Simulation summary

| compound | symmetry | functional | remark | result |
|---|---|---|---|---|
| orthorhombic ScZrGa2 | Pmmm | MACE-MPA-0 (machine-learned potential) | - | incompressibility 91 GPa |
| Ni6SiSe2 | I4mm | r2SCAN+rVV10 | doubtful: it includes the strain energy of another functional's geometry | formation energy per atom -0.3 eV per atom |